Crystal & Symmetry & Method & Magnetic moment [μ_B/atom] \\
\hline
CdCuScP2 & P3m1, trigonal & r2SCAN+rVV10 & 0.00 \\